First-principles data

Task: estimate the WC result for Pd3Sn [Fm-3m].
Answer: density of states within about 0.2 eV of the Fermi energy 0.433 states/eV per atom and mean Fermi speed 8.106 10⁵ m/s